Simulation summary

Q: What does WC give for a (110)-oriented film of GaGe2Bi (~8 Å thick, outermost Bi replaced by Sb)?
A: The electronic density of states near the Fermi level (within about 0.2 eV) is 0.232 states/eV per atom.

Q: What does GAM give for a (010)-oriented monoclinic PbSnSSe surface (Cm, monoclinic) (film thickness 10.6 Å)?
A: The electron affinity χ is 3.86 eV.